Simulation summary

GaSF [No. 156] was studied in HSE06+D3 (remark: doubtful: two programs disagree under rVV10), where its mean nearest-neighbour (NN) separation for gallium equals 1.759 Å.